First-principles data

1. intermetallic HfV2Al3In (Fmm2): HSE06 polycrystalline longitudinal elastic wave velocity vl 5.944 km s⁻¹, transverse sound velocity vt of the polycrystalline aggregate 3.438 km s⁻¹, Debye temperature (elastic) 447.8 K
2. intermetallic TiHfNbIr (F-43m): SevenNet-0 (machine-learned potential) polycrystalline longitudinal elastic wave velocity vl 4.081 km s⁻¹, transverse sound velocity vt of the polycrystalline aggregate 0.881 km s⁻¹, Debye temperature (elastic) 116.1 K
3. Ag7P (silver phosphide) (Fm-3m): PET-MAD-S 1.6 (machine-learned potential) polycrystalline longitudinal elastic wave velocity vl 3.579 km s⁻¹, transverse sound velocity vt of the polycrystalline aggregate 1.660 km s⁻¹, Debye temperature (elastic) 216.0 K
4. MgBe2ZnSe2S2 (P2): PBEsol+U polycrystalline longitudinal elastic wave velocity vl 5.663 km s⁻¹, transverse sound velocity vt of the polycrystalline aggregate 3.042 km s⁻¹, Debye temperature (elastic) 381.6 K
5. MgY3O (magnesium yttrium oxide) (Pm-3m): MACE-MPA-0 (machine-learned potential) polycrystalline longitudinal elastic wave velocity vl 5.356 km s⁻¹, transverse sound velocity vt of the polycrystalline aggregate 3.056 km s⁻¹, Debye temperature (elastic) 356.8 K
6. ZnGa2Se2S2 (C2): HISS+SOC polycrystalline longitudinal elastic wave velocity vl 4.521 km s⁻¹, transverse sound velocity vt of the polycrystalline aggregate 2.619 km s⁻¹, Debye temperature (elastic) 307.9 K
7. InGa2P2As (P1): PET-OMAD-S+D3(BJ) (machine-learned potential) polycrystalline longitudinal elastic wave velocity vl 4.975 km s⁻¹, transverse sound velocity vt of the polycrystalline aggregate 2.699 km s⁻¹, Debye temperature (elastic) 320.2 K
8. Sc2Zr2CoNiZn2 (I4mm): HSE06 polycrystalline longitudinal elastic wave velocity vl 4.864 km s⁻¹, transverse sound velocity vt of the polycrystalline aggregate 2.342 km s⁻¹, Debye temperature (elastic) 303.8 K
9. intermetallic ReOs (Pmma): PBEsol polycrystalline longitudinal elastic wave velocity vl 5.891 km s⁻¹, transverse sound velocity vt of the polycrystalline aggregate 3.393 km s⁻¹, Debye temperature (elastic) 463.2 K
10. ordered Si0.5Ge0.5N (Pmn2_1): vdW-DF2 polycrystalline longitudinal elastic wave velocity vl 7.325 km s⁻¹, transverse sound velocity vt of the polycrystalline aggregate 4.208 km s⁻¹, Debye temperature (elastic) 570.5 K
11. Mg3Hf3Cu3ZnIn2 (Imm2): r2SCAN polycrystalline longitudinal elastic wave velocity vl 4.239 km s⁻¹, transverse sound velocity vt of the polycrystalline aggregate 2.243 km s⁻¹, Debye temperature (elastic) 285.6 K
12. Ga2AlPAs2 (Imm2): PBEsol polycrystalline longitudinal elastic wave velocity vl 5.527 km s⁻¹, transverse sound velocity vt of the polycrystalline aggregate 3.175 km s⁻¹, Debye temperature (elastic) 375.3 K
13. ZrSi5N8 (F-43m): PBEsol polycrystalline longitudinal elastic wave velocity vl 10.08 km s⁻¹, transverse sound velocity vt of the polycrystalline aggregate 5.540 km s⁻¹, Debye temperature (elastic) 877.9 K
14. NaMgBi (F-43m): PET-OMAD-S+D3(BJ) (machine-learned potential) polycrystalline longitudinal elastic wave velocity vl 3.245 km s⁻¹, transverse sound velocity vt of the polycrystalline aggregate 1.840 km s⁻¹, Debye temperature (elastic) 201.3 K
15. intermetallic NbPtAl (F-43m): PET-MAD-S 1.6 (machine-learned potential) polycrystalline longitudinal elastic wave velocity vl 5.139 km s⁻¹, transverse sound velocity vt of the polycrystalline aggregate 2.625 km s⁻¹, Debye temperature (elastic) 331.2 K
16. La6Sb2AsTe3 (C2/m): PBEsol polycrystalline longitudinal elastic wave velocity vl 4.005 km s⁻¹, transverse sound velocity vt of the polycrystalline aggregate 2.213 km s⁻¹, Debye temperature (elastic) 230.8 K
17. intermetallic Sr2Ag2Al (Immm): PBEsol polycrystalline longitudinal elastic wave velocity vl 3.606 km s⁻¹, transverse sound velocity vt of the polycrystalline aggregate 1.896 km s⁻¹, Debye temperature (elastic) 212.6 K
18. Cd4Zn2Se3STe2 (C2): PBEsol polycrystalline longitudinal elastic wave velocity vl 3.708 km s⁻¹, transverse sound velocity vt of the polycrystalline aggregate 1.802 km s⁻¹, Debye temperature (elastic) 200.0 K
19. Cu4Cd2SiGeS8 (Pm): PBEsol polycrystalline longitudinal elastic wave velocity vl 5.163 km s⁻¹, transverse sound velocity vt of the polycrystalline aggregate 2.564 km s⁻¹, Debye temperature (elastic) 321.1 K
20. InB3AsPSb2 (P1): PBEsol polycrystalline longitudinal elastic wave velocity vl 5.694 km s⁻¹, transverse sound velocity vt of the polycrystalline aggregate 3.391 km s⁻¹, Debye temperature (elastic) 425.9 K
21. Ba2LuPO6 (Fm-3m): MACE-MPA-0 (machine-learned potential) polycrystalline longitudinal elastic wave velocity vl 6.010 km s⁻¹, transverse sound velocity vt of the polycrystalline aggregate 3.526 km s⁻¹, Debye temperature (elastic) 497.7 K
22. intermetallic Pd2Ni4ZnCd5 (I4/mmm): PBEsol polycrystalline longitudinal elastic wave velocity vl 4.410 km s⁻¹, transverse sound velocity vt of the polycrystalline aggregate 2.044 km s⁻¹, Debye temperature (elastic) 280.3 K
23. NbWRu6Si4 (niobium tungsten ruthenium silicide) (I4/mmm): PBEsol polycrystalline longitudinal elastic wave velocity vl 6.545 km s⁻¹, transverse sound velocity vt of the polycrystalline aggregate 3.432 km s⁻¹, Debye temperature (elastic) 484.2 K
24. Sr4H3F5 (P-43m): r2SCAN polycrystalline longitudinal elastic wave velocity vl 5.217 km s⁻¹, transverse sound velocity vt of the polycrystalline aggregate 2.948 km s⁻¹, Debye temperature (elastic) 384.6 K